DFT results

PBEsol on HSE06 geometries run on 4H-SiC (space group P63mc), interstitial Ru, 4H polytype, charge -1, spin 1/2, about C1 symmetry, nucleus: Ru with 4 C at 2.00 to 2.17 Å and 6 Si at 2.16 to 2.48 Å, part of the defect and with the most spin (remark: transition-metal guests' couplings missed their lab check; the orbital term is left out, and may be large) finished: isotropic HFCC of ¹⁰¹Ru = 22.5 MHz, ¹⁰¹Ru uniaxial hyperfine parameter (A∥ − A_iso)/2 = -13.7 MHz